Computed values

amorphous SiO2 with 4.1 OH per nm², band of the symmetric C-H stretch of CH3 bonded to C (mixed with the antisymmetric C-H stretch of CH3 bonded to N; one mode per cell) at the reacting site after the step O-H* + (O)2Hf(NEtMe)2* → (O)3Hf(NEtMe)* + HNEtMe (earlier: Hf(NEtMe)4 binds at O-H and loses NEtMe as HNEtMe, then the grafted group loses NEtMe as HNEtMe to another O-H), 1.5 nm² cell by GGA-PBEsol (remark: such values missed their lab check in r2SCAN+rVV10; one small patch, and a learned potential made the glass; the product may have lower forms) -> harmonic frequency ω 2951 1/cm